DFT results

TiPBr, neutral P-on-Ti antisite in a sheet, 36-atom cell; r²SCAN+D3(BJ)-ATM; total spin magnetic moment of the cell: 0.995 μ_B; largest on-site spin moment: 0.087 μ_B
Si3CO8 (No. 5), Al incorporated on the Si sublattice (site 2 of 2), 1-in-12 replacement; PBE+D3(BJ); total spin magnetic moment of the cell: 0.962 μ_B; largest on-site spin moment: 0.231 μ_B
CdHgTe2 (No. 160), neutral Hg-site vacancy, simulation box of 28 atoms; PBEsol (remark: doubtful: the moment doesn't fit the electron count, so bands are partly filled on this k-mesh); total spin magnetic moment of the cell: 0.636 μ_B; largest on-site spin moment: 0.044 μ_B
H12CrN4Cl2I (No. 12), neutral I on the Cl site, simulation box of 40 atoms; LDA+U; total spin magnetic moment of the cell: 6 μ_B; largest on-site spin moment: 2.551 μ_B
InGaAs2 (P3m1), neutral In vacancy (site 1 of 3), 48-atom cell; PBEsol (remark: doubtful: the moment doesn't fit the electron count, so bands are partly filled on this k-mesh); total spin magnetic moment of the cell: 0.552 μ_B; largest on-site spin moment: 0.092 μ_B
scandium tantalate (ScTaO4) (No. 119), F incorporated on the O sublattice (next to 1 Sc and 2 Ta), 12.5% F doping; PBEsol (remark: doubtful); total spin magnetic moment of the cell: 0.280 μ_B; largest on-site spin moment: 0.098 μ_B
SiGe (No. 25), neutral Si-site vacancy (next to 3 Ge and 1 Si), simulation box of 32 atoms; PBE (remark: doubtful); total spin magnetic moment of the cell: 0.357 μ_B; largest on-site spin moment: 0.018 μ_B
CrTiN2 (R-3m), Ta substituting for Ti, 1 in 7; HSEsol (remark: doubtful); total spin magnetic moment of the cell: 13.19 μ_B; largest on-site spin moment: 2.653 μ_B
Ge3Si3N8 (C2), Al substituting for Si (site 2 of 2), 1 in 6; PBE; total spin magnetic moment of the cell: 1 μ_B; largest on-site spin moment: 0.067 μ_B
KHgAs (No. 194), Ga incorporated on the Hg sublattice, 1-in-8 replacement; r²SCAN (remark: doubtful: the moment doesn't fit the electron count, so bands are partly filled on this k-mesh); total spin magnetic moment of the cell: 0.556 μ_B; largest on-site spin moment: 0.050 μ_B
NbVO5 (Cm), neutral O vacancy (next to 1 Nb and 2 V), 28-atom cell; r²SCAN+rVV10; total spin magnetic moment of the cell: 2 μ_B; largest on-site spin moment: 0.748 μ_B
tetragonal perovskite lead titanate, Ag incorporated on the Pb sublattice, 25% Ag doping; PBE (remark: doubtful); total spin magnetic moment of the cell: 0.467 μ_B; largest on-site spin moment: 0.059 μ_B
HfZr3O8 (Pmm2), Sb substituting for Zr (site 1 of 2), 1 in 6; PBE; total spin magnetic moment of the cell: 0.968 μ_B; largest on-site spin moment: 0.229 μ_B
Cd2Zn3S4Se (No. 160), As incorporated on the S sublattice (site 1 of 4), 25% As doping; AM05 (remark: doubtful); total spin magnetic moment of the cell: 0.184 μ_B; largest on-site spin moment: 0.075 μ_B
Ga2SeS (No. 160), Cd incorporated on the Ga sublattice (next to 1 Ga and 3 S), 25% Cd doping; LDA (remark: doubtful); total spin magnetic moment of the cell: 0.000 μ_B; largest on-site spin moment: 0.000 μ_B
scandium aluminate (ScAlO3) (No. 161), neutral interstitial H atom, simulation box of 70 atoms; r²SCAN+D3(BJ)-ATM; total spin magnetic moment of the cell: 1 μ_B; largest on-site spin moment: 0.087 μ_B
stishovite (silica) (No. 136), N incorporated on the O sublattice, +1% equibiaxial strain parallel to (001), N doping level 12.5%; LDA (VWN) (remark: doubtful: the moment doesn't fit the electron count, so bands are partly filled on this k-mesh); total spin magnetic moment of the cell: 0.880 μ_B; largest on-site spin moment: 0.478 μ_B
InAlSb2 (No. 156), neutral native In interstitial, simulation box of 36 atoms; PBEsol (remark: doubtful); total spin magnetic moment of the cell: 0.109 μ_B; largest on-site spin moment: 0.004 μ_B
MoNiSi (F-43m), neutral Ni vacancy, 24-atom cell; PBEsol (remark: doubtful); total spin magnetic moment of the cell: 2.482 μ_B
In4Te2SeS (No. 156), Br incorporated on the Se sublattice, 1-in-4 replacement; optB86b-vdW (remark: doubtful); total spin magnetic moment of the cell: 0.111 μ_B; largest on-site spin moment: 0.006 μ_B
InGaS3 (No. 161), Pb incorporated on the Ga sublattice, 1-in-8 replacement; r²SCAN (remark: doubtful); total spin magnetic moment of the cell: 0.488 μ_B; largest on-site spin moment: 0.059 μ_B
NaCdO2 (No. 166), Mn incorporated on the Cd sublattice, 25% Mn doping; PW91; total spin magnetic moment of the cell: 1.156 μ_B; largest on-site spin moment: 2.208 μ_B
hafnium germanate (HfGeO4) (No. 65), N incorporated on the O sublattice (next to 1 Ge and 2 Hf), 12.5% N doping; PBE; total spin magnetic moment of the cell: 1 μ_B; largest on-site spin moment: 0.549 μ_B
CdHgS2 (No. 160), P incorporated on the S sublattice (next to 3 Cd and 1 Hg), 1-in-14 replacement; PBE (remark: doubtful); total spin magnetic moment of the cell: 0.235 μ_B; largest on-site spin moment: 0.037 μ_B